DFT results

[PBEsol] (1 1 0)-oriented AgAl2Mn surface (space group P4/mmm), 9.8-Å-thick slab: net spin moment = 0.61 μB/atom
[PBEsol] Ba3Cu2Rb2S10Sb2 (space group P-1), As_S center (next to 1 Sb), 1 in every 20 substituted (remark: doubtful): total magnetic moment per cell = 0.333 μ_B, largest atomic spin magnetic moment = 0.115 μ_B
[LDA] As3B5InP3 (space group Cm), neutral V_As center (next to 4 B), calculated in a cell of 36 atoms: density of states within about 0.4 eV of the Fermi energy = 0.175 states/eV per atom
[r2SCAN] Co5Cr (space group C2/m) (remark: doubtful): cell volume per atom = 10.9 Å3/atom
[r2SCAN] CaYS2 (space group R-3m), Mg substituting for Ca, 1 in 7: lattice parameter a = 3.911 Å, unit-cell edge length c = 19.52 Å, mean distance between the dopant and its 6 nearest neighbours = 2.689 Å, volume change per atom = -1.502 %
[HSE12s] NbS (space group P3m1), Ni_Nb center, 1 in every 18 substituted: density of states within about 0.4 eV of the Fermi energy = 0.453 states/eV per atom
[PBEsol+D3(BJ)] AgBiSr2 (space group Fm-3m): VRH shear modulus G = 26.97 GPa, isotropic Young's modulus in the Voigt–Reuss–Hill (VRH) scheme = 66.53 GPa, c11 = 72.49 GPa, c12 = 26.13 GPa, c44 = 29.84 GPa, Voigt-Reuss-Hill Poisson ratio ν_VRH = 0.233
[HSE06] AsIn4NP2 (space group Pmm2), Ge_P center, 1 in every 8 substituted: density of states within about 0.4 eV of the Fermi energy = 0.129 states/eV per atom
[BLYP] tetragonal NbO4Y (space group I41/a), Mn_Nb center, 1 in every 10 substituted: total magnetic moment per cell = 2 μ_B, largest atomic spin magnetic moment = 1.594 μ_B
[HSE06] CoNi2PtRh4 (space group Cm): net spin moment = 0.92 μB/atom
[r2SCAN] Hf2N8TaZr5 (space group P1), C_N center (site 8 of 8), 1 in every 16 substituted: energy of substitution = 1.93 eV
[HISS+SOC] (0 0 1)-oriented Bi3GaO6 surface (space group P21/c), 8.1-Å-thick slab: calculated minimum direct band gap = 3.644 eV
[WC] 2H-CuO2Sc, Au_Sc center, 1 in every 8 substituted (remark: doubtful: the moment doesn't fit the electron count, so bands are partly filled on this k-mesh): total magnetic moment per cell = 1.625 μ_B, largest atomic spin magnetic moment = 0.593 μ_B
[HISS+SOC] TaMoS4 (space group Pmma), sheet, 3 layers: electron work function = 6.35 eV
[EAM (force field)] (0001)-oriented AgCu8 surface (space group R-3), 12.5-Å-thick slab: specific surface energy = 1.30 J/m2
[PBEsol] Zr2Si (space group I4/mcm), Co substituting for Si, 1 in 8: density of states within about 0.4 eV of the Fermi energy = 0.802 states/eV per atom
[PBEsol] (0 1 0)-oriented ordered CdS0.2Te0.8 surface (space group Cm), 9.0-Å-thick slab: calculated band gap = 1.46 eV
[HSE06] BaSc2Te4 (space group Cmcm), Zr_Sc center, 1 in every 8 substituted (remark: doubtful: it includes the strain energy of another functional's geometry): energy of substitution = 1.39 eV
[rVV10] HfPt3S8 (space group C2/m): cell volume per atom = 20.6 Å3/atom
[LDA] HfO3Sr (space group R-3), neutral V_Sr center, calculated in a cell of 30 atoms: calculated largest eigenvalue gap in the neighborhood of the Fermi level = 4.430 eV, calculated energy separation between the highest filled and lowest empty states = 0.000 eV; vs experiment: undoped HfO3Sr (cubic perovskite, Pm-3m): band gap = 6.1 eV
[PBEsol] (1 0 0)-oriented MoW6 surface (space group C2/m), 9.0-Å-thick slab: electron work function = 4.31 eV
[r2SCAN] Ga2SeS (space group R3m), sheet, 1 layer (remark: doubtful): electron affinity = 3.48 eV
[r2SCAN] (1 0 0)-oriented FeGaNbNi surface (space group I-4m2), 3.8-Å-thick slab: electron work function = 4.00 eV
[SevenNet-0 (machine-learned potential)] (1 1 0)-oriented Al5PdRh4 surface (space group P4/mmm), 6.3-Å-thick slab: specific surface energy = 1.73 J/m2